{"compound": "Si(001)–Si4O5N2 interface", "system": "model's 3 Si atoms bonded to four O in the amorphous Si4O5N2 in a stack", "method": "PBEsol on HSE06 geometries", "remark": "atoms' shifts narrowly missed their lab check; one small model of the interface; the frozen core made Si's shifts 12% too large in test molecules; includes this model's interface dipole", "average initial-state binding-energy shift ΔE_B of the Si 2p level from its mean in the silicon interior [eV]": 1.64, "min. initial-state Si 2p CLS (vs. Si interior average) [eV]": 1.56, "maximum initial-state Si 2p CLS with respect to the Si-interior average [eV]": 1.77}
{"compound": "SiO2/Si(001) stack (structure 4)", "system": "model's 39 Si atoms bonded to four O in the amorphous SiO2 in a stack", "method": "PBEsol on HSE06 geometries", "remark": "atoms' shifts narrowly missed their lab check; one small model of the interface; the frozen core made Si's shifts 12% too large in test molecules; includes this model's interface dipole", "average initial-state binding-energy shift ΔE_B of the Si 2p level from its mean in the silicon interior [eV]": 1.37, "min. initial-state Si 2p CLS (vs. Si interior average) [eV]": 1.01, "maximum initial-state Si 2p CLS with respect to the Si-interior average [eV]": 1.76}
{"compound": "film of SiO2 on (001) Si0.5Ge0.5 fully strained to Si", "system": "model's 3 Si atoms bonded to two Si, one Ge and one O in the Si0.5Ge0.5 in a stack", "method": "PBEsol on HSE06 geometries", "remark": "atoms' shifts narrowly missed their lab check; one small model of the interface; the alloy is an ordered stand-in; the frozen core made Si's shifts 12% too large in test molecules", "average initial-state Si 2p core-level shift relative to the mean binding energy inside the Si0.5Ge0.5 [eV]": 0.30, "lowest initial-state Si 2p BE shift with respect to the average line position in the Si0.5Ge0.5 interior [eV]": 0.04, "maximum initial-state Si 2p binding energy with the mean line inside the Si0.5Ge0.5 taken as zero [eV]": 0.56}
{"compound": "Hf0.5Zr0.5O2/SiO2 on Si(001)", "system": "model's 80 Si atoms bonded to four Si in the Si in a stack", "method": "PBEsol on HSE06 geometries", "remark": "atoms' shifts narrowly missed their lab check; one small model of the interface; the frozen core made Si's shifts 12% too large in test molecules", "average initial-state binding-energy shift ΔE_B of the Si 2p level from its mean in the silicon interior [eV]": -0.05, "min. initial-state Si 2p CLS (vs. Si interior average) [eV]": -0.56, "maximum initial-state Si 2p CLS with respect to the Si-interior average [eV]": 0.17}
{"compound": "amorphous SiO2 on β-Ga2O3(-201)", "system": "model's 33 Si atoms bonded to four O in the amorphous SiO2 in a stack", "method": "PBEsol on HSE06 geometries", "remark": "atoms' shifts narrowly missed their lab check; one small model of the interface; the frozen core made Si's shifts 12% too large in test molecules", "mean initial-state Si 2p BE shift vs. the mean line inside the a-SiO2 [eV]": -0.02, "lowest initial-state shift ΔE_B of the Si 2p level relative to its mean in the interior of the amorphous SiO2 [eV]": -0.73, "maximum initial-state Si 2p core-level shift relative to the mean line inside the amorphous SiO2 [eV]": 0.48}
{"compound": "film of SiO2 on (001) Si0.75Ge0.25 fully strained to Si", "system": "model's 12 Si atoms bonded to four Si in the Si0.75Ge0.25 in a stack", "method": "PBEsol on HSE06 geometries", "remark": "atoms' shifts narrowly missed their lab check; one small model of the interface; the alloy is an ordered stand-in; the frozen core made Si's shifts 12% too large in test molecules", "average initial-state Si 2p core-level shift relative to the mean binding energy inside the Si0.75Ge0.25 [eV]": -0.28, "lowest initial-state Si 2p BE shift with respect to the average line position in the Si0.75Ge0.25 interior [eV]": -0.53, "maximum initial-state Si 2p binding energy with the mean line inside the Si0.75Ge0.25 taken as zero [eV]": -0.06}